## TiSnF$_{8}$ (Cmmm, no. 65)
PET-MAD-S 1.6+D3(BJ) (machine-learned potential) results
E$_{f}$: -3.11 eV per atom

## B2 AlRu, (110) face, 8.4 Å film
GGA-PBE results
work function φ: 4.54 eV